TiAl (space group P-6m2), +3% biaxial strain in the (0001) plane | DFT-r2SCAN (remark: without LO-TO splitting) | highest-frequency Γ mode without LO–TO splitting: 356 cm⁻¹